First-principles data

| crystal | symmetry | case | method | Eg (HSE06 starting point for G₀W₀) [eV] |
|---|---|---|---|---|
| rhombohedral Ni2ScSbO6 | No. 146 | - | DFT (HSE06) | 4.45 |
| ilmenite-type MnGeO3 | R-3 | start: HSE06 | DFT (HSE06) | 3.55 |
| rhombohedral Ni(ClO4)2 | No. 148 | - | DFT (HSE06) | 5.51 |
| tetragonal K3Mn2P2F | No. 139 | start: HSE06 | DFT (HSE06) | 1.14 |
| tetragonal spinel CuCr2O4 | - | start: HSE06 | DFT (HSE06) | 2.10 |
| trigonal KCdCrO3 | No. 156 | start: HSE06 | DFT (HSE06) | 3.20 |